Simulation summary

B2 NiAl in Pm-3m, (110) surface, 10.1 Å film
functional: WC
remark: doubtful: it includes the strain energy of another functional's geometry
surface energy: 1.77 J/m²

Pb1 S3 Sn4 Te2 in R3m, no. 160, (11-20) facet, thickness t = 8.6 Å
functional: PBEsol
remark: doubtful: it includes the strain energy of another functional's geometry
surface energy: 0.29 J/m²